formula & case & theory & remark & energy change on moving the solute from a substitutional site in bulk Al$_{3}$Sc to the most stable segregation site [eV] \\
\hline
P substituting for Sc at the Σ5 (210)[001] symmetric tilt grain boundary in L12 Al3Sc & one solute atom per 1.12 nm² & r2SCAN & not checked against measurements; the solute relaxes over 1 Å off that site & -1.46 \\
Cu substituting for Sc at the Al$_{3}$Sc(111)/Ti-terminated TiN(111) coincidence interface & one solute atom per 0.87 nm², matched at 1:4 surface cells, rotated by 0°, TiN strained by -3.4% and -3.4% & r2SCAN & not checked against measurements; an idealized interface, with no sites tried inside the TiN & -1.23 \\